Simulation summary

| Compound | Symmetry | Method | Static dielectric constant ε<sub>0</sub> | lab value |
|---|---|---|---|---|
| cubic titanium ruthenium telluride TiRuTe | F-43m | DFT (PBEsol) | 31.1 | - |
| TbInTa2O8 | P2 | r2SCAN meta-GGA | 19.1 | - |
| trigonal LaCuTeSe | P3m1 | r2SCAN meta-GGA | 15.3 | - |
| monoclinic Na<sub>3</sub>TaO<sub>4</sub> (sodium orthotantalate) | P2/c | r2SCAN meta-GGA | 13.0 | - |
| monoclinic ZrBr<sub>4</sub> (zirconium tetrabromide) | P2<sub>1</sub>/c | r2SCAN+rVV10 | 40.8 | - |
| monoclinic lithium tin selenide Li<sub>2</sub>SnSe<sub>3</sub> | Cc | r2SCAN+rVV10 | 8.0 | - |
| KLi2NbS4 | I-42m | r2SCAN meta-GGA | 8.7 | - |
| Tl2HgSnSe4 | I-42m | r2SCAN+rVV10 | 26.7 | - |
| RbBr2 | I4/mmm | r2SCAN+rVV10 | 10.7 | - |
| tetragonal zinc beryllium telluride Zn<sub>3</sub>BeTe<sub>4</sub> | I-42m | r2SCAN+rVV10 | 9.9 | - |
| rock-salt cesium fluoride | - | r2SCAN meta-GGA | 8.4 | static permittivity = 8.08 (290 K) |
| triclinic Na<sub>7</sub>P<sub>5</sub>O<sub>16</sub> | P1 | r2SCAN+rVV10 | 5.7 | - |
| monoclinic GaSe (gallium selenide) | C2/m | r2SCAN+rVV10 | 9.6 | GaSe (ε, P-6m2): static permittivity = 9.54 (in the basal plane, infrared reflectivity) |
| monoclinic Cd(SCN)<sub>2</sub> (cadmium thiocyanate) | P2<sub>1</sub>/c | r2SCAN meta-GGA | 9.5 | - |
| trigonal ThTi<sub>2</sub>O<sub>6</sub> (thorium titanate) | P-31m | HSE06 hybrid DFT | 41.3 | - |
| MgC2O4 | P21/c | HSE06 hybrid DFT | 7.5 | - |
| KTl2BiCl6 | R-3 | r2SCAN+rVV10 | 12.0 | - |
| orthorhombic Rb<sub>2</sub>MoO<sub>3</sub>(SeO<sub>3</sub>) | Pnma | r2SCAN meta-GGA | 8.1 | - |
| BaBiS2F | P21/m | r2SCAN+rVV10 | 23.3 | - |
| trigonal Ba<sub>2</sub>CaI<sub>3</sub>Cl<sub>3</sub> | P31m | r2SCAN+rVV10 | 8.4 | - |
| SbPS4 | P-1 | r2SCAN+D4 | 29.4 | - |
| monoclinic gallium(III) sulfide | Cc | r2SCAN+rVV10 | 9.4 | Ga2S3 (γ, F-43m): static permittivity = 7.5 (298 K, infrared reflectivity) |
| rhombohedral KSbSe<sub>2</sub> | R-3m | r2SCAN meta-GGA | 120.7 | - |
| monoclinic Mg<sub>4</sub>BeSi<sub>10</sub>O<sub>25</sub> | Cc | r2SCAN meta-GGA | 4.5 | - |
| hexagonal potassium lithium fluoride KLi<sub>2</sub>F<sub>3</sub> | P-62m | r2SCAN+rVV10 | 4.6 | - |
| monoclinic TaO<sub>2</sub>(ClO<sub>2</sub>) | P2<sub>1</sub> | r2SCAN+rVV10 | 28.1 | - |
| WMoO6 | Pm | r2SCAN+D4 | 19.1 | - |
| triclinic Na<sub>3</sub>SrB<sub>5</sub>O<sub>10</sub> | P-1 | r2SCAN+rVV10 | 7.0 | - |
| monoclinic BiBr<sub>3</sub> (bismuth bromide) | P2<sub>1</sub>/c | r2SCAN+rVV10 | 23.2 | - |
| tetragonal Th(CN<sub>2</sub>)<sub>2</sub> | I4/mmm | r2SCAN+D4 | 14.4 | - |
| trigonal potassium scandium telluride KScTe<sub>2</sub> | P3m1 | r2SCAN+rVV10 | 12.4 | - |
| trigonal antimony triiodide | - | r2SCAN+rVV10 | 16.7 | static permittivity = 9.1 (293 K, at 375 MHz) |